an O vacancy occupied by two H atoms in amorphous InGaZnO4 with a cooling rate of 3 K ps⁻¹ (E_F = E_C, with ½O2 and ½H2 as reference states) was studied in HSE06 hybrid DFT (remark: a learned potential made the glass; not checked against measurements), where its site-to-site standard deviation of the formation energy in charge state +2 equals 0.45 eV and its site-to-site standard deviation of the formation energy in charge state 0 equals 0.47 eV. Within HSE06 hybrid DFT, F on O's site in amorphous In-Ga-Zn oxide (In:Ga:Zn = 3:2:1) (Fermi level at the conduction band minimum, against ½F2 and ½O2) (remark: a learned potential made the glass; not checked against measurements) is found to have a site-to-site standard deviation of the formation energy in charge state +1 of 0.28 eV. Within HSE06 hybrid DFT, an O vacancy in amorphous In-Ga-Zn oxide (In:Ga:Zn = 1:1:4) (Fermi level at the conduction band minimum, against ½O2) (remark: a learned potential made the glass; not checked against measurements; some of its traps are shallow in r2SCAN, and may ionise in a larger cell) is found to have a site-to-site standard deviation of the formation energy in charge state 0 of 0.35 eV. Within r2SCAN meta-GGA, O-site N in amorphous In-Zn mixed oxide ([In]:[Zn] = 2:1) (E_F = E_C, with ½N2 and ½O2 as reference states) (remark: a learned potential made the glass; not checked against measurements, and a related check on crystals missed; a single hole may be bound too weakly) is found to have a site-to-site standard deviation of the formation energy in charge state 0 of 0.20 eV. the F_O defect in amorphous In2O3 (E_F = E_C, with ½F2 and ½O2 as reference states) was studied in DD-PBE0 (remark: a learned potential made the glass; not checked against measurements; the sites that gave a value needn't be typical; some sites trap no further electrons; some of its traps are shallow in r2SCAN, and may ionise in a larger cell), where its site-to-site standard deviation of the formation energy in charge state -1 equals 0.79 eV. a V_O filled by one H in amorphous In-Ga-O, In:Ga = 3:1 (E_F = E_C, with ½O2 and ½H2 as reference states) was studied in HISS (remark: a learned potential made the glass; not checked against measurements; some of its traps are shallow in r2SCAN, and may ionise in a larger cell), where its site-to-site standard deviation of the formation energy in charge state -1 equals 0.64 eV. an O vacancy in amorphous In-Ga-Zn oxide (In:Ga:Zn = 5:1:6) (Fermi level at the conduction band minimum, against ½O2) was studied in HISS (remark: a learned potential made the glass; not checked against measurements; some of its traps are shallow in r2SCAN, and may ionise in a larger cell), where its site-to-site standard deviation of the formation energy in charge state 0 equals 0.50 eV. two H sitting in one O vacancy of amorphous Ga-Zn oxide having Ga:Zn = 5:1 (E_F = E_C, with ½O2 and ½H2 as reference states) was studied in DD-PBE0 (remark: a learned potential made the glass; not checked against measurements), where its site-to-site standard deviation of the formation energy in charge state +2 equals 0.63 eV and its site-to-site standard deviation of the formation energy in charge state 0 equals 0.66 eV. Within HSE06 (relaxed in HSE06), fluorine substituting for oxygen in amorphous indium gallium zinc oxide (In:Ga:Zn = 2:1:1) (E_F = E_C, with ½F2 and ½O2 as reference states) (remark: a learned potential made the glass; not checked against measurements; some sites trap no further electrons) is found to have a site-to-site standard deviation of the formation energy in charge state +1 of 0.39 eV. H interstitial in amorphous In-Ga-Zn-O (In:Ga:Zn = 3:1:2) (E_F at the CBM, referenced to ½H2) was studied in HISS (remark: a learned potential made the glass; not checked against measurements), where its site-to-site standard deviation of the formation energy in charge state +1 equals 0.23 eV and its standard deviation of the formation energy over sites in charge state -1 (only hydride configurations counted for charge -1) equals 0.35 eV. F interstitial in amorphous In-Ga-Zn-O (In:Ga:Zn = 1:2:1) (E_F at the CBM, referenced to ½F2) was studied in HISS (remark: a learned potential made the glass; not checked against measurements), where its site-to-site standard deviation of the formation energy in charge state -1 equals 0.19 eV. interstitial H in amorphous In-Ga-Zn oxide (In:Ga:Zn = 2:3:1) (Fermi level at the conduction band minimum, against ½H2) was studied in r2SCAN meta-GGA (remark: a learned potential made the glass; not checked against measurements), where its site-to-site standard deviation of the formation energy in charge state +1 equals 0.24 eV and its standard deviation of the formation energy over sites in charge state -1 (only hydride configurations counted for charge -1) equals 0.33 eV. Within HSE06 (relaxed in HSE06), an O vacancy holding two H in amorphous Ga2O3 (Fermi level at the conduction band minimum, against ½O2 and ½H2) (remark: a learned potential made the glass; not checked against measurements) is found to have a site-to-site standard deviation of the formation energy in charge state +2 of 0.24 eV and a site-to-site standard deviation of the formation energy in charge state 0 of 0.26 eV. oxygen vacancy in amorphous In–Ga–Zn–O (In:Ga:Zn = 1:1:2) (E_F at the CBM, referenced to ½O2) was studied in r2SCAN meta-GGA (remark: a learned potential made the glass; not checked against measurements), where its site-to-site standard deviation of the formation energy in charge state +2 equals 0.52 eV. oxygen vacancy in amorphous In–Ga–Zn–O (In:Ga:Zn = 1:3:6) (E_F at the CBM, referenced to ½O2) was studied in HISS (remark: a learned potential made the glass; not checked against measurements; some of its traps are shallow in r2SCAN, and may ionise in a larger cell), where its site-to-site standard deviation of the formation energy in charge state 0 equals 0.32 eV. Within r2SCAN meta-GGA, oxygen vacancy in amorphous In–Ga–Zn–O (In:Ga:Zn = 2:1:3) (E_F at the CBM, referenced to ½O2) (remark: a learned potential made the glass; not checked against measurements; some of its traps are shallow in r2SCAN, and may ionise in a larger cell) is found to have a site-to-site standard deviation of the formation energy in charge state 0 of 0.37 eV. chlorine substituting for oxygen in amorphous indium gallium zinc oxide (In:Ga:Zn = 10:1:1) (E_F = E_C, with ½Cl2 and ½O2 as reference states) was studied in r2SCAN meta-GGA (remark: a learned potential made the glass; not checked against measurements; the sites that gave a value needn't be typical; some sites trap no further electrons; some of its traps are shallow in r2SCAN, and may ionise in a larger cell), where its site-to-site standard deviation of the formation energy in charge state -1 equals 0.66 eV. V_O in amorphous In-Zn-O (In:Zn = 1:3 at. ratio) (E_F at the CBM, referenced to ½O2) was studied in DD-PBE0 (remark: a learned potential made the glass; not checked against measurements), where its site-to-site standard deviation of the formation energy in charge state +2 equals 0.63 eV. Within r2SCAN meta-GGA, an O vacancy in amorphous In-Ga-Zn oxide (In:Ga:Zn = 4:1:1) (Fermi level at the conduction band minimum, against ½O2) (remark: a learned potential made the glass; not checked against measurements; some of its traps are shallow in r2SCAN, and may ionise in a larger cell) is found to have a site-to-site standard deviation of the formation energy in charge state 0 of 0.27 eV. Within HISS, two H sitting in one O vacancy of amorphous In-Zn oxide having In:Zn = 1:1 (E_F = E_C, with ½O2 and ½H2 as reference states) (remark: a learned potential made the glass; not checked against measurements) is found to have a site-to-site standard deviation of the formation energy in charge state +2 of 0.12 eV and a site-to-site standard deviation of the formation energy in charge state 0 of 0.45 eV. Within HSE06 (relaxed in HSE06), interstitial O in amorphous In-Ga-Zn oxide (In:Ga:Zn = 4:2:3) (Fermi level at the conduction band minimum, against ½O2) (remark: a learned potential made the glass; not checked against measurements, and a related check on crystals missed) is found to have a site-to-site standard deviation of the formation energy in charge state 0 of 0.17 eV, a site-to-site standard deviation of the formation energy in charge state -1 of 0.37 eV and a site-to-site standard deviation of the formation energy in charge state -2 of 0.52 eV. Within HSE06 hybrid DFT, V_O in amorphous Ga-Zn-O (Ga:Zn = 1:5 at. ratio) (E_F at the CBM, referenced to ½O2) (remark: a learned potential made the glass; not checked against measurements) is found to have a site-to-site standard deviation of the formation energy in charge state +2 of 0.73 eV and a site-to-site standard deviation of the formation energy in charge state 0 of 0.30 eV. O-site Cl in amorphous In-Ga mixed oxide ([In]:[Ga] = 1:1) (E_F = E_C, with ½Cl2 and ½O2 as reference states) was studied in DD-PBE0 (remark: a learned potential made the glass; not checked against measurements), where its site-to-site standard deviation of the formation energy in charge state +1 equals 0.26 eV. an O vacancy in amorphous In-Zn oxide (In:Zn = 1:2) (Fermi level at the conduction band minimum, against ½O2) was studied in DD-PBE0 (remark: a learned potential made the glass; not checked against measurements; some of its traps are shallow in r2SCAN, and may ionise in a larger cell), where its site-to-site standard deviation of the formation energy in charge state 0 equals 0.34 eV. Within HISS, O-site F in amorphous In-Ga mixed oxide ([In]:[Ga] = 1:2) (E_F = E_C, with ½F2 and ½O2 as reference states) (remark: a learned potential made the glass; not checked against measurements; some sites trap no further electrons; some of its traps are shallow in r2SCAN, and may ionise in a larger cell) is found to have a site-to-site standard deviation of the formation energy in charge state -1 of 0.74 eV. V_O in amorphous In-Zn-O (In:Zn = 5:1 at. ratio) (E_F at the CBM, referenced to ½O2) was studied in HSE06 hybrid DFT (remark: a learned potential made the glass; not checked against measurements; some of its traps are shallow in r2SCAN, and may ionise in a larger cell), where its site-to-site standard deviation of the formation energy in charge state 0 equals 0.54 eV.